According to HSE06, cubic FeSr₂GeO₆ [Fm3̄m] has a theoretical band gap of 0.00 eV.
According to HSE06, tetragonal PdCoSb [P4/nmm] has a theoretical band gap of 0.00 eV.
At the HSE06 level, orthorhombic AlCa₁₁P₉ [Iba2] shows a theoretical band gap of 2.20 eV.
At the HSE06 level, Tl5IF4 [C2/m] shows a theoretical band gap of 2.51 eV.
According to r2SCAN, monoclinic Zn₂IrRh [Cm] has a theoretical band gap of 0.00 eV.
According to r2SCAN, rhombohedral IrLa₂Ca [R3m] has a theoretical band gap of 0.00 eV.
According to HSE06, rhombohedral Ta₃URb₂O₁₂ [R3̄m] has a theoretical band gap of 0.15 eV.
According to HSE06, monoclinic Ti₂Cr₄Cu₃Se₁₂ [C2/c] has a theoretical band gap of 0.00 eV.